At the PBEsol level, CoAu4Cu3 [#156] shows a density of states within about 0.2 eV of the Fermi level of 0.556 states/eV per atom, a spin polarisation near the Fermi level of -46.00 % and a largest spin moment on one atom of 1.789 μB.

According to optB88-vdW, SnSiTe3 [#162] has a computed band gap of 0.00 eV.

At the rev-vdW-DF2 level, La2Sc4As2S [#8] shows a density of states within about 0.2 eV of the Fermi level of 0.967 states/eV per atom.

At the LDA level, W3Mo3Ni2 [P4mm] shows a density of states within about 0.2 eV of the Fermi level of 0.818 states/eV per atom.

At the rVV10 level, ZrPt4Se8Te2 [#156] shows a formation energy of -0.48 eV per atom.

According to r2SCAN, MnCoNi14 [Amm2] has a net magnetic moment of 0.98 μB per atom.

According to r2SCAN, VReFe4 [#216] ((001) in-plane biaxial strain of -1%) (remark: doubtful) has an orbital moment of the most magnetic element of 0.065 μB, an energy relative to the unstrained cell of 2.899 meV/atom and a mean in-plane stress, positive in tension of -3.410 GPa.

At the HSE06 level, CaNaAuGeS4 [C2] (-4.5% biaxial strain in the (010) plane, other dimensions held) shows a mean electron effective mass of 0.49 electron masses.

At the MACE-MPA-0 (machine-learned potential) level, Nb3Ru5Ni4 [#47] shows a volume of 13.8 Å³ per atom.

According to PET-OMat-S (machine-learned potential), WTaSiGe3 [#5] has a shear modulus (Hill average) of 88.36 GPa, a Young's modulus (Hill average) of 225.1 GPa, a Poisson's ratio (Hill average) of 0.274, a longitudinal speed of sound in a polycrystal of 5.104 km/s, a transverse speed of sound in a polycrystal of 2.850 km/s and an elastic Debye temperature of 378.6 K.

At the PET-OMat-S (machine-learned potential) level, Pt4NiCu5 [P4/mmm] (-1% biaxial strain in the (001) plane) shows a volume of 13.3 Å³ per atom.

According to PBEsol, Cd4Se3Te [Cm] (-1.2% biaxial strain in the (100) plane) (remark: doubtful: the gap is so narrow that the bands may be inverted) has a mean electron effective mass of 0.05 electron masses.